We ran PBEsol on the hexagonal Ti4GeC2Bi (11-20) surface (P-6m2) (d_slab = 7.9 Å) and found that its surface energy σ is 1.96 J/m^2.